Compound, System, Method, Remark, Size of the in-plane polar shift between the cation and anion sublattices in the middle of the film [Å], Absolute out-of-plane polar displacement of the cations with respect to the anions at mid-film [Å]
"slab model of the antipolar orthorhombic Pbca Hf0.5Zr0.5O2 (100) surface (free-standing, 6 cation layers)", "10.0 × 5.2 × 5.1 Å indexing cell, Hf,Zr alternating planes, 2 N for 3 O, 1× on each face per 27 Å²", r2SCAN+rVV10, not checked against measurements, 0.024, 0.003